Calculated properties

1. Ca2ZrPbO6 in R3, no. 146: vdW-DF2 average volume per atom 14.8 Å^3/atom
2. ZrPt4Au4 in I4/mmm: WC (remark: doubtful: it includes the strain energy of another functional's geometry) formation enthalpy -0.32 eV atom⁻¹
3. MgV4O10 in P-1, W substituting for V (4-fold site), 1 in 8: vdW-DF-cx total spin moment per cell 5 Bohr magnetons, maximum site-projected spin moment 1.290 Bohr magnetons
4. Ge13C in I-4m2, no. 119: PBEsol density of states within about 0.4 eV of the Fermi energy 0.105 states/eV per atom
5. HfNb5C4 in C2/m, no. 12: PBEsol density of states within about 0.2 eV of the Fermi energy 0.408 states/eV per atom, VRH shear modulus G 120.0 GPa, Hill-averaged Young's modulus 308.4 GPa, ν (Hill average) 0.285, speed of sound (longitudinal, polycrystalline) 6.743 km/s, transverse sound velocity v_t of the polycrystalline aggregate 3.698 km/s
6. LiAgAlGaS4 in I-4, no. 82: r2SCAN B_0 57 GPa
7. α′-Ag3In in Pm-3m, no. 221, substitutional rhodium on the silver site, 1 in every 24 substituted: PBEsol ΔE_sub -0.10 eV
8. ordered PtS1.5Se0.5, 2D slab: r2SCAN+D3(BJ) E_vac − E_VBM 6.38 eV
9. GeSi6C in R3m, no. 160: PBEsol density of states within about 0.4 eV of the Fermi energy 0.077 states/eV per atom
10. HfPt3Pd4 (100) in Immm, no. 71, film thickness 9.8 Å: r2SCAN+SOC work function 4.92 eV
11. MoNbSe4 in Pmma: BEEF-vdW density of states within about 0.4 eV of the Fermi energy 0.603 states/eV per atom
12. ZrCuGa in P-6m2, no. 187, neutral copper self-interstitial, 36-atom supercell, referenced to the pure elements: r2SCAN formation energy 0.80 eV
13. MoNiP in Pnma: PBEsol+DMFT largest lasting magnetic moment of any d shell in the paramagnetic regime 0.197 Bohr magnetons, largest unscreened (instantaneous) d-shell local moment 1.769 Bohr magnetons, mass enhancement factor 1.195
14. ZrNiSi in Imm2, no. 44, neutral carbon interstitial, 24-atom supercell, referenced to the pure elements: HSE06 (remark: doubtful: it includes the strain energy of another functional's geometry) formation energy 0.65 eV
15. Ti4Bi3Sb in R3: PBEsol density of states within about 0.4 eV of the Fermi energy 0.675 states/eV per atom, mixing energy relative to TiBi and TiSb in the P213 structure 5.861 meV per atom
16. CaZnGe2N4 in I-4, no. 82: PBEsol average electron effective mass 0.19 mₑ